Computed values

| Compound | Space group | Theory | Remark | E_form [eV per atom] |
|---|---|---|---|---|
| CdZn2HgSe3Te | Cm | PET-OMAD-S (machine-learned potential) | - | -0.44 |
| IrPt3Si2 | No. 8 | DFT-r2SCAN | - | -0.78 |
| Mg3Y3RhSi2 | P-62m | optB88-vdW | doubtful: it includes the strain energy of another functional's geometry | -0.69 |
| AlPt2Rh | No. 123 | r2SCAN-L | - | -0.59 |